tetragonal YSi2(101) on AlN(10-10) by r2SCAN+rVV10 → closest atomic contact across the interface 1.80 Å, interface dipole 1.28 eV
HfTe3(10-1) on La2Zr2O7(110) by r2SCAN+rVV10 → closest atomic contact across the interface 2.00 Å, interface dipole 1.69 eV
LaCu2(0001) on MgO(100) by r2SCAN+rVV10 → closest atomic contact across the interface 2.12 Å, interface dipole 1.52 eV
P6/mmm LaGa2(10-11) on F-43m BN(110) by r2SCAN+rVV10 → closest atomic contact across the interface 2.12 Å, interface dipole -0.774 eV